First-principles data

Formula  Symmetry  System  Functional  Mean distance from B to 4 Si neighbours (for the defect's B) [Å]
4H-SiC  P6_3mc, no. 186  S replacing C adjacent to B replacing C, 4H polytype, charge +1, Cs symmetry  RPBE at r2SCAN's lattice  1.902